Calculated properties

Compound	Symmetry	Case	Theory	Remark	Result
Pb2CoZnO2Se2	P3m1, No. 156	-	HSE06	not the ground state	largest local magnetic moment (spin contribution) 2.487 μ_B
vanadium thallium fluoride VTl2F4	I4/mmm, No. 139	+2.4% equibiaxial strain in (001), other strain components zero	HISS	-	largest local magnetic moment (spin contribution) 2.446 μ_B; strain energy per atom 7.601 meV per atom; mean in-plane normal stress in the tension-positive convention 2.701 GPa
MnC2N2SeS	Cm, No. 8	-	vdW-DF2	not the ground state	largest local magnetic moment (spin contribution) 4.303 μ_B
TiWS2Te2	P-6m2	+2% uniaxial strain along [11-20]	r2SCAN+rVV10	-	largest local magnetic moment (spin contribution) 0.098 μ_B; strain energy per atom 3.685 meV per atom; σ_uniaxial (tensile > 0) 2.624 GPa